Computed values

orthorhombic MnFeP [Pnma], (001) surface, ending in Mn over P by DFT-r2SCAN => work function Φ 4.2 eV
Ba2PdPtIn4 [Amm2], (100) surface, ending in half a plane of BaPd over In by DFT-r2SCAN => work function Φ 2.6 eV
Cu2CdSnTe2S2 (001) [Fmm2], top layer a half-occupied layer of Cu, then 2 S by r2SCAN+rVV10 => work function Φ 5.1 eV
Y2Fe17C3 (11-20) [R-3m], top layer Y2Fe5C, then 2 Fe by DFT-r2SCAN => work function Φ 3.7 eV
Mg3HfRh4 (101) [P4/mmm], top layer a half-occupied layer of Mg, then 2 Rh by DFT-r2SCAN => work function Φ 3.9 eV
BaRhIrO6 (10-11) [P312], top layer 2 O, then Rh by DFT-r2SCAN => work function Φ 5.2 eV
B2 ScCu [Pm-3m], (100) surface, ending in Cu over Sc by DFT-r2SCAN => work function Φ 4.3 eV
Y8SiTe4Se3 (10-11) [R-3m], top layer Te (out of Te2Se2), then a half-occupied layer of Y and 2 Y by r2SCAN+rVV10 => work function Φ 3.6 eV